Simulation summary

According to r2SCAN+rVV10//rev-vdW-DF2, the reaction Ru(C2H5)Cp(CO)2* → RuCp(CO)2* + C2H5* on Ru(10-15) precovered with 11.8 H per nm² (1.69 nm² cell) (remark: the same calculation in rev-vdW-DF2 missed its lab check on clean surfaces' barriers; it binds differently on the clean surface) has a ΔΔE_TS (covered − clean, each vs. gas phase) of 0.81 eV. According to r2SCAN+rVV10, the reaction O(g) → O(surface) on O/ZrN(100) with 7.2 O atoms nm⁻² adsorbed on the originally clean surface (0.84 nm² cell) (remark: not checked against measurements; a rebuilt layer, which a real surface needn't reach; the slab may be too thin) has a mean reaction energy between zero coverage and this coverage of -7.20 eV. According to r2SCAN+rVV10, a C atom (bonded to H and 2 C, and to Ga of the surface) of intact adsorbed hexafluoroacetylacetone (enol) on bare GaN(10-10) (coverage 1.01 per nm²) (remark: at best metastable, as a reacted form is lower) has a d_C-H of 1.09 angstrom, a shortest C-C bond distance of 1.41 angstrom, a C-C bond length (max) of 1.57 angstrom, a r(C_ads–Ga_surf) of 2.13 angstrom and a z − z(top heavy atom of the adsorbate-free surface) of 2.0 angstrom. At the r2SCAN+rVV10 level, monoclinic P21/c Hf₀.₇₅Zr₀.₂₅O₂ doped with 6.25% Ti on the cation sites (stress-free, one quasi-random Hf23Zr7Ti2O64 cell) shows an average QTAIM atomic charge of Ti of 2.35 e, an average QTAIM atomic charge of Hf of 2.72 e, an average QTAIM atomic charge of Zr of 2.68 e and an average QTAIM atomic charge of O of -1.35 e.